Simulation summary

Calculations on Mo8TaZr3 [R3m] with DFT-HSE06 yield a density of states within about 0.4 eV of the Fermi level of 0.407 states/eV per atom. With r2SCAN+D4, we obtain for C16H28CuN2O2 [C2/c] (-2.25% biaxial strain in the (100) plane) a largest spin moment on one atom of 0.614 μB. With DFT-r2SCAN, we obtain for In2Au [Pnma] (-1% biaxial strain in the (010) plane) a density of states within about 0.4 eV of the Fermi level of 0.378 states/eV per atom and a mean in-plane stress, positive in tension of -0.908 GPa. Calculations on La2BiAlO6 [I4/m] with DFT (LDA) yield a theoretical smallest direct gap of 2.455 eV. Calculations on ZnSnSi2O6 [R3] with HSE06+BSE yield a binding energy of the lowest direct exciton of 0.876 eV, an energy of the lowest bright exciton of 3.297 eV, an onset of strong absorption (10 per μm) of 3.143 eV, a reflectance at 589 nm of 12.20 % and a refractive index at 589 nm of 2.073. With DFT-r2SCAN, we obtain for wolframite indium niobate a shortest distance from In to its first shell of neighbours of 2.120 Å and a longest distance from In to its first shell of neighbours of 2.247 Å. Calculations on Pt9Co2Mn [P4/mmm] with DFT-r2SCAN yield a net moment of 0.89 μB per atom. Calculations on Pd2Ti [I4/mmm] with AM05 yield a density of states within about 0.2 eV of the Fermi level of 0.698 states/eV per atom and a mean Fermi velocity of 3.277 10⁵ m/s.